| Formula | System | Functional | Remark | Result |
|---|---|---|---|---|
| interstitial H in the near-interface region of the HfO2/GaN(0001) system | depth 1.0 Å in a-HfO2 from interface 1 (Ga-face GaN (0001) against HfO2), coordinated by 1 O at q = +1, by 2 Hf at q = -1, E_F = E_VBM(GaN), H2-molecule reference | DFT-r2SCAN | one site in one model; not converged with the cell's size; not checked against measurements | formation energy (q = -1) 2.37 eV |
| O vacancy near the interface of amorphous Al2O3 on monolayer MoS2 | 1.5 Å from interface 1 on the amorphous Al2O3 side, site bound to 3 Al, Fermi energy at the valence band edge of the MoS2 monolayer, chemical potential from molecular O2 | HSE06+D3(BJ) | one site in one model; includes a wider rearrangement of the stack; not converged with the cell's size; a lower structure may be missing; not checked against measurements | formation energy (q = +2) 0.56 eV |
| NH2 on I-precovered Mo(321) (6.3 I/nm²) | supercell area of 1.11 nm² | optB88-vdW//rev-vdW-DF2 | the same calculation in rev-vdW-DF2 missed its lab check on clean surfaces | ΔE_form (ref. NH3(g) and H2(g)) -1.12 eV; ΔE_ads relative to the clean surface (positive = weaker adsorption) 0.62 eV |
| atomic O adsorbed on Ru(10-15) precovered with 0.6 cymene per nm² | 1.69 nm² cell, cymene: p-cymene | optB88-vdW//rev-vdW-DF2 | the same calculation in rev-vdW-DF2 missed its lab check on clean surfaces; the search may have missed a lower arrangement of the layer | ΔE_form (ref. H2O(g) and H2(g)) -0.88 eV |
| Al(CH3)2 adsorbed on Al-terminated RuAl(100) precovered with 1.9 dmbd per nm² | 1.61 nm² cell, dmbd: 2,3-dimethylbutadiene | rev-vdW-DF2 | this method missed its lab check on clean surfaces; the program warned about an electronic state | formation energy, ΔE_form, using solid Al, CH4 gas and H2 gas as references 0.66 eV |
| HfH(cyclo[CCHCHCHCH])(NH)Cl adsorbed on Hf/N-terminated HfN(100) | - | rev-vdW-DF2 | this method missed its lab check | formation energy relative to Hf(s), CH4(g), HCl(g), NH3(g) and H2(g) -0.43 eV |
| CH2 adsorbed on Rh(111) precovered with 1.3 hfac per nm² | 1.57 nm² cell, hfac: hexafluoroacetylacetonate | rev-vdW-DF2 | this method missed its lab check on clean surfaces | ΔE_form (ref. CH4(g) and H2(g)) 0.65 eV |
| CH on N-precovered Ir(111) (5.8 N/nm²) | supercell area of 1.03 nm² | RPBE//rev-vdW-DF2 | the same calculation in rev-vdW-DF2 missed its lab check on clean surfaces | ΔE_form (ref. CH4(g) and H2(g)) 1.57 eV; ΔE_ads relative to the clean surface (positive = weaker adsorption) 0.75 eV |
| interstitially incorporated O close to where an amorphous Al2O3 film meets bixbyite-phase In2O3(001) | 5.0 Å into the amorphous Al2O3 from interface 1, bonded to 2 Al + 1 O at charge 0, bonded to 3 Al at charge -2, Fermi level at the VBM of bixbyite In2O3, against O2 molecules | HISS | one site in one model; not checked against measurements | formation energy (q = 0) 1.00 eV |
| SiH3SiH2 adsorbate on a tetragonal MoSi2(112) slab with Si termination and a pre-existing F adlayer of 16.9 atoms nm⁻² | supercell area of 1.24 nm² | rev-vdW-DF2 | this method missed its lab check on clean surfaces; the surface itself rearranges; the layer rearranges into a higher form than its reference, and a lower one may exist; the layer has a lower arrangement that the search missed; may include a further rebuilding of the surface | ΔE_form (ref. SiH4(g) and H2(g)) 0.43 eV; ΔE_ads relative to the clean surface (positive = weaker adsorption) 1.34 eV |
| Al vacancy near the heterointerface of Al0.25Ga0.75N grown pseudomorphically on GaN(0001) | 6.1 Å into the Al0.25Ga0.75N from interface 2, the N face, (000-1), of GaN against Al0.25Ga0.75N, at a site bonded to 4 N, Fermi level at the VBM of GaN, against fcc Al | DFT-HSE06 | one site in one model; the defect moves or rebonds away from this site; a hybrid's energy for a metal is a doubtful reference; not checked against measurements | formation energy (q = +4) 7.26 eV; formation energy (q = +3) 7.22 eV; formation energy (q = +2) 8.09 eV |
| interstitial H near the HfO2/Ga-terminated GaAs(001) interface | 5.4 Å into the GaAs from interface 2, the lower cation-terminated (001) face of GaAs against HfO2, bonded to 1 As + 1 Ga at charge +1, bonded to 1 Ga at charge -1, Fermi level at the VBM of GaAs, against H2 molecules | DFT-r2SCAN | one site in one model; its depth differs with its charge; not checked against measurements | formation energy (q = -1) 2.16 eV |
| H-occupied O vacancy in amorphous Ga-Sn oxide with Ga:Sn = 1:1 | mean over sites, Fermi level at the conduction band minimum, against ½O2 and ½H2 | HSE06 (relaxed in HSE06) | a learned potential made the glass; not checked against measurements; some of its traps are shallow in r2SCAN, and may ionise in a larger cell; at some sites another trap is over 1 eV lower | defect formation energy, q = -1 4.27 eV |
| chlorine substituting for oxygen in amorphous gallium zinc oxide with Ga:Zn = 1:2 | mean over sites, Fermi level at the conduction band minimum, against ½Cl2 and ½O2 | HISS | a learned potential made the glass; not checked against measurements | defect formation energy, q = +1 2.38 eV |
| O adatom on C-precovered, Si-terminated Mo3Si(110) (11.1 C/nm²) | supercell area of 1.35 nm² | RPBE//rev-vdW-DF2 | the same calculation in rev-vdW-DF2 missed its lab check on clean surfaces; the surface itself rearranges; the layer rearranges into a lower form than its reference; may include a further rebuilding of the surface | ΔE_form (ref. H2O(g) and H2(g)) -0.53 eV; ΔE_ads relative to the clean surface (positive = weaker adsorption) -0.28 eV |
| N on O's site near the interface of amorphous HfO2 on amorphous InGaZn4O7 | 0.8 Å into the amorphous InGaZn4O7 from interface 2, at a site bonded to 1 Hf + 1 In + 2 Zn, Fermi level at the VBM of amorphous InGaZn4O7, against N2 molecules and O2 molecules | HISS | one site in one model; includes a wider rearrangement of the stack; not converged with the cell's size; not checked against measurements | formation energy (q = +4) -6.31 eV; formation energy (q = +3) -3.18 eV; formation energy (q = +2) -0.83 eV |